First-principles data

| Formula | Space group | Theory | Remark | ΔH_f [eV atom⁻¹] |
|---|---|---|---|---|
| hexagonal Gd3YCd12 | P-6m2 | DFT-HSE06 | doubtful: it includes the strain energy of another functional's geometry | -0.3 |
| VPtS3Se | Pm | DFT (LDA) | doubtful: it includes the strain energy of another functional's geometry | -0.6 |
| PbMg4S3Se2 | Imm2 | DFT-PBEsol | - | -1.1 |
| rhombohedral Na5LiSbAs | R3m | DFT-r2SCAN | - | -0.5 |